At the DFT-PBE level, HfMoO5 (Pm, #6) shows an enthalpy of formation of -2.53 eV per atom. According to DFT-PBE, AsSbSiZn (R3m, #160) ((0001) plane strained biaxially by +0.5%) has a cell length a of 4.192 Å, a lattice parameter c of 20.36 Å, a ρ_calc of 4.664 g cm⁻³, an average nearest-neighbor distance of 2.530 Å, a shortest As–X distance (X in the first shell) of 2.501 Å and a maximum distance from As to its first-shell neighbors of 2.571 Å. According to PW91, ordered Hg0.25Zn0.75S (P3m1, #156) ((0001) plane strained biaxially by +1.5%) has a direction-averaged hole mass mh (harmonic mean) of 0.384 mₑ. According to DFT (LDA), DyY (P-6m2, #187) has an enthalpy of formation of 0.00 eV per atom.